First-principles data

According to LAK on r²SCAN geometries, InGaZnO4 (R3m) containing 1.4×10²¹ cm⁻³ of Sb_Ga defects (11.1% of Ga sites) (crystalline, separate Ga and Zn layers, periodic dopants (q = 0, site sym. m), undoped r2SCAN cell, w/o SOC) (remark: not checked against measurements; another form is close in energy, and other methods may prefer it) has a computed mean energy of the Sb s level in the gap (above the valence band edge) of 1.75 eV, a computed bottom of the Sb s level in the gap (above the valence band edge) of 1.42 eV, a computed top of the Sb s level in the gap (above the valence band edge) of 1.87 eV, a filling of the Sb s level in the gap of 100 % and a share on Sb of the Sb s level in the gap of 31 %.